Calculated properties

gaseous Rh(OH), name: hydroxorhodium / ωB97M-V//ωB97X-D3(BJ) (remark: a ground state's spin is unsure; spin-contaminated) / Rh 5s weight in the excess-electron MO of the relaxed anion 76 % / Rh 4d weight in the excess-electron MO of the relaxed anion 18 % / contribution from outside the free atoms' occupied shells to the extra electron's orbital in the optimised anion 5 % / root-mean-square orbital radius r_rms of the excess electron (relaxed anion) 2.3 angstrom